| compound | space group | system | method | remark | result |
|---|---|---|---|---|---|
| monoclinic zirconium(IV) oxide | P21/c, No. 14 | defect pair of a substitutional C impurity at the O site and an O vacancy, charge +1, spin 1/2, on the O site with 4 Zr at a mean 2.21 Å and the O site with 3 Zr at a mean 2.09 Å, about C1 symmetry, nucleus: O with 3 Zr at 2.06 to 2.14 Å, 4.44 Å from the atom with the most spin | HSE06 | this charge is never the stable one | ¹⁷O Fermi contact term -10.2 MHz; ¹⁷O dipolar hyperfine coupling T (A∥ = a_iso + 2T) -2.74 MHz; e²qQ/h for ¹⁷O -0.96 MHz; η_EFG 0.31; Voronoi atomic spin population ρ 0.016 electrons; integrated s spin density inside the atomic PAW sphere 0.001 electrons |
| anatase-phase TiO2 with 2 Sc substituted for Ti and 2 Li inserted interstitially in a cell of 8 formula units | - | stress-free P-1 cell, most stable atomic arrangement found, axes from the ideal anatase unit cell (a ≤ b) | PBEsol on r2SCAN+rVV10 geometries | this method missed its lab check; functionals give different space groups | electronic dielectric constant along a 5.84; ε_∞ (E ∥ b) 5.72; electronic (ion-clamped) permittivity along c 5.37 |
| F/a-SiO2 at 4.1 F atoms nm⁻² | - | O atom (in C4H12HfO4; bonded to C and Hf, and to Si of the surface) of reacted Hf(OMe)4 (split into C3H9HfO3 (on O) and CH3O (on Si)), surface concentration Γ = 0.69 nm⁻² | r2SCAN ΔSCF on r2SCAN+rVV10 geometries | its lab check passed, but had no case like this; one small patch, and a learned potential made the glass; the surface is metastable, as it has a lower form; other products may be lower | O 1s core ionization energy (relative to the vacuum level of the surface with no adsorbate, calibrated using one experimental peak) 538.87 eV; ΔE_B(O 1s) relative to the substrate line 0.07 eV; initial-state O 1s chemical shift referenced to the substrate signal 0.36 eV; core-hole screening contribution to the O 1s BE shift relative to the substrate signal -0.29 eV |
| amorphous form of InGaZnO4 | - | O atom (of a hydroxyl; neighbours Ga at 1.86 Å (which has 5 O), In at 2.17 Å (6 O); H at 1.035 Å; 1.03 Å from the defect) at interstitial H (charge +1; as a hydroxyl; nearest metals Ga at 2.3 Å, Zn at 2.6 Å, In at 2.8 Å, In at 2.9 Å and In at 3.0 Å), smeared by 1 eV, energy axis anchored to the peak position measured for ZnO | r2SCAN with a full core hole | not checked against measurements; a learned potential made the glass; includes a lasting rearrangement of the glass | σ_peak (O K-edge absorption, 1st of 2 peaks) 0.73 Mb; O K-edge XAS peak cross-section (peak 2 of 2) 1.50 Mb |
| gas-phase dissociative electron attachment e⁻ + SiH2(vinyl) → SiH(vinyl) + H⁻ | - | - | B2GP-PLYP-D3(BJ)//ωB97X-D3(BJ) | not checked against measurements | thermodynamic energy threshold E_thr at 0 K 2.29 eV |
| (111) SrF2 surface | - | reaction Sr(Me2amd)* + F* + H(Me2amd)(g) → Sr(Me2amd)2* + HF(g) (Me2amd = N,N'-dimethylacetamidinate) at a top Sr atom (originally bonded to 7 F), in-plane supercell area: 1.29 nm2 | rev-vdW-DF2//r2SCAN+rVV10 | not checked against measurements | ligand uptake energy (negative = exothermic) 1.30 eV |
| (Sc, Li) co-doped rutile TiO2 (1 Ti-site Sc and 1 interstitial Li in 8 f.u.) | - | lowest-energy configuration found, relaxed to zero stress, space group P1, ideal rutile axes with a ≤ b, single domain at 0 K and constant strain | PBEsol | the same calculation in r2SCAN+rVV10 missed its lab check; functionals disagree on whether it's polar; the cell is polar, so this may be a frozen ferroelectric's response; undoped rutile TiO2 comes out much too soft | effective k value along c over ±1 MV/cm 136; change in c-axis polarization on applying 1 MV/cm along c with the stiffer polarity 10.15 μC/cm2; U_stored (1 MV/cm, E ∥ c, stiffer polarity) 4.86 J/cm³; electric polarisation induced by a 1 MV/cm field in the more polarisable sense of the c axis 13.73 μC/cm2; c-axis energy storage density (ESD) at 1 MV/cm for the softer polarity 7.29 J/cm³ |
| amorphous phase of In-Ga-Zn-O with 5:1:3 cation stoichiometry | - | In atom (with a share of the trapped electrons; neighbours O at 2.12, 2.14 and 2.30 Å; nearest metal Ga at 2.71 Å; 2.6 Å from the defect) at an O vacancy holding one H (charge -1; as H on metal; the missing O was bonded to 1 Ga and 2 Zn; nearest metals Zn at 2.0 Å, Zn at 2.0 Å, Ga at 2.1 Å, In at 2.6 Å and Ga at 3.3 Å) | HSE06 ΔSCF on r2SCAN geometries | not checked against measurements; a learned potential made the glass; metals trap two of the electrons, and in HSE06 such forms are almost never as stable as charge +1; without the cell's charged background, about 0.2 eV higher per unit of positive charge | In 3d core-level binding energy shift relative to the In average in the defect-free film -0.13 eV |
| SiClOC(CH3)(CHC(CH3)(O))* → SiOC(CH3)(CHC(CH3)(O))* + Cl* on Co/Si-terminated CoSi(100) | - | - | harmonic transition-state theory on RPBE//rev-vdW-DF2 | a lower path, on which other bonds change too, may exist | log10 of the forward rate constant in s⁻¹ at 200 °C 7.5; log10 of the forward rate constant in s⁻¹ at 300 °C 8.5; log10 of the forward rate constant in s⁻¹ at 400 °C 9.2; log10 k_b (s⁻¹ per site, unit coverages) at 300 °C 8.8 |
| pair of neutral Pd and Sn atoms in vacuum | - | lowest state identified, spin-unrestricted SCF | scalar-relativistic CCSD(T) | unlike r2SCAN's | number of spin-up minus spin-down electrons with the atoms 1.5 Å apart 0.00 |
| interstitial H near the interface of amorphous Al2O3 on amorphous InGa3Zn2O8 | - | 5.7 Å into the amorphous Al2O3 from interface 2, bonded to 1 O at charge +1, bonded to 2 Al at charge -1 | HISS | one site in one model; a metastable level in HSE06; its depth differs with its charge; the same calculation in HSE06 missed its lab check | 0/-1 trap level above the valence band edge of amorphous InGa3Zn2O8 2.80 eV |
| the aqueous cleavage of the Ge-Si bond of Ge(OSiH3)2(SiH3)-SiH3 (a cluster model of SiGe under its native oxide) by HF2⁻ | - | 3 further explicit waters, etchant at 1 mol/L, associative path | ωB97M-V/SMD//B3LYP-D4 | this method missed its lab check; no saddle was found, so a constrained structure stands in for it | E_el(TS1, Ge-F formation) − E_el(separated reactants) -17.1 kJ mol⁻¹; E_el(TS2, Ge–Si cleavage) − E_el(separated reactants) 81.6 kJ mol⁻¹; electronic energy of the third transition state relative to the separated reactants (Ge-F forms and 2 H transfers) 75.1 kJ/mol |
| w-aluminium nitride | - | substitutional Ru impurity at the Al site, q = +1, defect density 1×10²⁰ cm⁻³, without phonon-carrier scattering, orientational average | PBEsol (partly with r2SCAN force constants) + T-matrix and Boltzmann transport | the same calculation in r2SCAN missed its lab check on dopants that give free carriers; the defect's scattering is probably a little low; from a small supercell, whose images affect the defect strongly | lattice thermal conductivity at 300 K with a boundary scattering length of 20 nm 27.5 W/m·K; lattice thermal conductivity at 300 K with a boundary scattering length of 100 nm 54.3 W/m·K; lattice thermal conductivity at 300 K with a boundary scattering length of 1000 nm 81.0 W/m·K |
| La7Ni3 | P63mc, No. 186 | r2SCAN lattice parameters and atomic positions | LAK | - | Fermi velocity averaged over the Fermi surface 2.12 ×10⁵ m/s |
| 4-layer stack of InSe in AbbA BccB AbbA BccB stacking | - | sites labeled bottom to top, uppercase for anions and lowercase for cations | rev-vdW-DF2 | not checked against measurements | Δz between the facing atomic planes of layers 1 and 2 (bottom layer = 1) 3.012 angstrom; Δz between the facing atomic planes of layers 2 and 3 (bottom layer = 1) 3.008 angstrom; Δz between the facing atomic planes of layers 3 and 4 (bottom layer = 1) 3.012 angstrom |
| 3C-SiC | F-43m | Ni on C's site, charge +2, Ni relaxed off the site, like an interstitial beside a vacancy, no free-carrier scattering | r2SCAN + T-matrix and Boltzmann transport | this method missed its lab check on dopants that give free carriers; the defect's scattering is probably a little low; may not be converged in the phonon mesh | concentration of defects at which the phonon thermal conductivity at 300 K falls by 10% 2e+18 cm^-3; concentration of defects at which the phonon thermal conductivity at 300 K falls by 50% 3.7e+19 cm^-3 |